Calculated properties

With DFT-HSE06, we obtain for interstitial H in Mg2ZnN2 (I4/mmm) a transition level above valence band (+1/-1) of 1.01 eV and a transition level below conduction band (+1/-1) of 0.32 eV.

Calculations on O on Sb's site in Y3Au3Sb4 (I-43d) with r2SCAN with HSE06 band edges (remark: further charges may be stable) yield a transition level above valence band (+1/-1) of 0.50 eV, a transition level below conduction band (+1/-1) of 0.47 eV, a transition level above valence band (-1/-2) of 0.77 eV, a transition level below conduction band (-1/-2) of 0.20 eV, a transition level above valence band (-2/-3) of 0.90 eV and a transition level below conduction band (-2/-3) of 0.07 eV.

Calculations on interstitial Ca in BaCa(CO3)2 (P321) with r2SCAN with HSE06 band edges (remark: further charges may be stable) yield a transition level above valence band (+2/0) of 3.71 eV and a transition level below conduction band (+2/0) of 2.38 eV.

Calculations on the O vacancy in Sr3Al3Ge2SbO14 (P321) (Wyckoff position 2d (1/3, 2/3, 0.82)) with DD-RSH-CAM (remark: further charges may be stable) yield a transition level above valence band (+2/0) of 3.95 eV and a transition level below conduction band (+2/0) of 3.65 eV.

Calculations on Lu on Hf's site next to Nb on Hf's site in monoclinic HfO2 (P21/c) with DFT-r2SCAN yield a transition level above valence band (0/-1) of 3.40 eV and a transition level above valence band (-1/-2) of 4.00 eV.

With r2SCAN with HSE06 band edges, we obtain for N vacancy in w-BN (P63mc) (remark: further charges may be stable) a transition level above valence band (+3/+2) of 0.41 eV, a transition level below conduction band (+3/+2) of 6.12 eV, a transition level above valence band (+2/+1) of 0.62 eV, a transition level below conduction band (+2/+1) of 5.91 eV, a transition level above valence band (+1/-3) of 4.30 eV and a transition level below conduction band (+1/-3) of 2.23 eV.

With DFT-HSE06, we obtain for B at a substitutional site in elemental silicon a transition level above valence band (0/-1) of 0.05 eV and a transition level below conduction band (0/-1) of 1.09 eV. When Si (Fd-3m) is measured, the defect level above the valence band is 0.045 eV (for B, acceptor, -/0) and the defect level above the valence band is 0.045 eV (for B, shallow acceptor).

Calculations on a N-for-O substitution in Sr2Hf3O8 (C2/m) (4i site at (0.1, 0, 0.41)) with DFT-HSE06 yield a transition level above valence band (+3/+2) of 0.41 eV, a transition level below conduction band (+3/+2) of 5.55 eV, a transition level above valence band (+2/0) of 1.40 eV, a transition level below conduction band (+2/0) of 4.55 eV, a transition level above valence band (0/-1) of 2.09 eV and a transition level below conduction band (0/-1) of 3.86 eV.